crystal, symmetry, case, method, remark, defect formation energy [eV]
La₂Pd₃AuP₄, P-4m2, "P_Pd× defect (4-fold site), 40-atom host supercell, chemical potentials taken from the elemental phases", PBEsol, -, 2.15
Hf₂V₃Rh, R-3m, "neutral vanadium on the hafnium site, 24-atom host supercell, chemical potentials taken from the elemental phases", HSE06, doubtful: it includes the strain energy of another functional's geometry, 1.21
Cd2Hg2SSe3, Pm, "neutral Hg vacancy (next to 4 Se), 32-atom cell, from the pure elements", r2SCAN, -, 2.43
Hf₇TiC₈, P4/mmm, "Vac_C× defect (site 2 of 4), 32-atom host supercell, chemical potentials taken from the elemental phases", r2SCAN+D3(BJ)-ATM, -, 1.89